DFT results

We ran DFT-r2SCAN on Bi4Pd4Zr3 [I-42m] (remark: signs depend on the cell's orientation) and found that its r41 (electronic contribution) is 4.16 pm/V and its r63 (electronic contribution) is 4.02 pm/V.